amorphous InGaZnO4, O atom (bonded to 1 In, 1 Ga and 2 Zn at 1.85 to 2.25 Å), sample 5, generated by quenching, no defect introduced / r2SCAN (remark: such values missed their lab check; a learned potential made the glass) / NQCC C_Q for ¹⁷O -2.50 MHz / EFG asymmetry parameter η 0.75